Simulation summary

amorphous germanium-antimony-tellurium (13 at.% Ge, 32 at.% Sb and 55 at.% Te); r2SCAN with HSE06's shift (remark: a learned potential made the glass; this method failed a lab check: Tauc gap, between like materials); calculated Tauc gap 0.543 eV
a-Si29.8Sr2.8Al2.1O65.4; r2SCAN with HSE06's shift (remark: a learned potential made the glass); calculated Tauc gap 7.00 eV; refractive index at 633 nm 1.523
a-Hf13.4Al11.9La11.9O62.7; r2SCAN with HSE06's shift (remark: a learned potential made the glass); calculated Tauc gap 5.69 eV; refractive index at 633 nm 1.950
a-Hf23.2Ta4Zr3.3La2.6O66.9; r2SCAN with HSE06's shift (remark: a learned potential made the glass); calculated Tauc gap 5.11 eV; refractive index at 633 nm 2.114
amorphous silicon-arsenic-tellurium-selenium (23 at.% Si, 18 at.% As, 18 at.% Te and 41 at.% Se); r2SCAN with HSE06's shift (remark: a learned potential made the glass; this method failed a lab check: Tauc gap, between like materials); calculated Tauc gap 1.42 eV
amorphous Hf37Ti37Al26 oxide; r2SCAN with HSE06's shift (remark: a learned potential made the glass); calculated Tauc gap 4.28 eV; refractive index at 633 nm 2.125
a-HZO (Zr:Hf = 54:46); r2SCAN with HSE06's shift (remark: a learned potential made the glass); calculated Tauc gap 5.19 eV; refractive index at 633 nm 2.118
amorphous germanium-arsenic-tellurium (22 at.% Ge, 13 at.% As and 65 at.% Te); r2SCAN with HSE06's shift (remark: a learned potential made the glass; this method failed a lab check: Tauc gap, between like materials); calculated Tauc gap 0.637 eV
amorphous As12Se88; r2SCAN with HSE06's shift (remark: a learned potential made the glass; this method failed a lab check: Tauc gap, between like materials); calculated Tauc gap 1.41 eV
amorphous Hf76Mg24 oxide; r2SCAN with HSE06's shift (remark: a learned potential made the glass); calculated Tauc gap 5.64 eV; refractive index at 633 nm 2.016
a-Hf20.4Y10.7Ta3.5O65.5; r2SCAN with HSE06's shift (remark: a learned potential made the glass); calculated Tauc gap 5.15 eV; refractive index at 633 nm 2.075
a-Si21.6Ba15.7Mg2O60.8; r2SCAN with HSE06's shift (remark: a learned potential made the glass); calculated Tauc gap 6.19 eV; refractive index at 633 nm 1.668